the reaction NH3* → NH2* + H* on Ir(111) precovered with 1.9 CH2CHCH2 per nm², 1.03 nm² cell by rev-vdW-DF2 (remark: this method missed its lab check on clean surfaces' barriers) → activation energy from the adsorbed reactant 1.19 eV, reverse barrier referenced to the products adsorbed separately 0.96 eV, TS energy shift, covered minus clean surface, gas-referenced 0.20 eV